| Formula | Space group | Case | Functional | Remark | Result |
|---|---|---|---|---|---|
| ordered Hf0.5Zr0.5O2 | Pc | Si_Hf–v_Hf complex, long-range-ordered alloy | HSE06 | Si_Hf–v_Hf(-4) may not be converged; v_Hf can rearrange into a lower defect | binding energy E_b (> 0 is attractive) for (Si_Hf-v_Hf)⁻⁴ formed from Si_Hf⁰ + v_Hf⁻⁴ 1.31 eV |
| monoclinic hafnium(IV) oxide | - | Ca_Hf–Si_Hf complex | r2SCAN | some electrons of Ca_Hf–Si_Hf(-3) may be the host's own | binding energy E_b (> 0 is attractive) for (Ca_Hf-Si_Hf)⁻³ formed from Ca_Hf⁻² + Si_Hf⁻¹ 0.20 eV |
| PdS2O7 | P21/c | (12-1) surface, ending in half a plane of O over 2 O, half a plane of O and SO2, from the bulk band edges | r2SCAN | - | ionisation energy 7.98 eV |
| alpha-aluminum(III) oxide | R-3c | Fe_Al | r2SCAN with HSE06 band edges | - | double donor level (+2/+1) above E_v 1.19 eV; double donor level (+2/+1) below E_c 6.91 eV; donor level (+1/0) above E_v 1.88 eV; donor ionization energy (+1/0) 6.21 eV; acceptor ionization energy (0/-1) 4.58 eV; acceptor level (0/-1) below E_c 3.52 eV |